PBEsol gives the band of the Si-O stretch of OH bonded to Si (one mode per cell) at the reacting site before the step O-H* + SiMe3(NMe2) → O-SiMe3* + HNMe2 on Si(100)-(2×1), with one OH and one H on each dimer, and every OH on the same side of the row (1.2 nm² cell) a mean length of the bonds involved in the stretch of 1.677 Å.
transition-state theory on r2SCAN+rVV10 gives the reaction [C4H10O3P]H* + Hf(NMe2)4 → [C4H10O3P]Hf(NMe2)3* + HNMe2 (Hf(NMe2)4 = tetrakis(dimethylamido)hafnium) at a full inhibitor layer of butylphosphonic acid (bound by BuPO3H2 → PC4H10O3* + ½ H2; 5.7 per nm²), less one molecule per cell, on clean (0001) facet of Ru (1.57 nm² cell, gas at 10 Pa) (remark: not checked against measurements; a chelated product may be lower; a lower path may exist; a product has no bond to the surface, and might desorb; an inhibitor lifts off the surface, over an unknown barrier; from a constrained structure, not a true saddle; the reference layer relaxed to a lower form; with estimated vibrations) a log10 of the rate constant of the reverse reaction in s⁻¹ at 250 °C of -0.7.
PBEsol gives monoclinic HfO2 (P21/c) alloyed with Al and Nb at 3.12% and 3.12% of the metal sites, respectively (stress-free, one quasi-random Hf30AlNbO64 cell) (remark: not checked against measurements) a shortest pseudocubic lattice parameter of 5.083 Å, an intermediate pseudocubic lattice constant of 5.151 Å and a longest edge of the pseudocubic cell of 5.269 Å.
PBE0-D3(BJ)/SMD//B3LYP-D4 with no outer waters and a literature proton hydration energy predicts that the reaction [SiF3(OH)(H2O)](aq) ⇌ [SiF3(OH)2]⁻(aq) + H⁺(aq) (remark: the same calculation in ωB97M-V/SMD missed its lab check; the method's mean absolute error on like measurements is 4.1 log units) has a dissociation constant (pKa, 25 °C) of -1.6.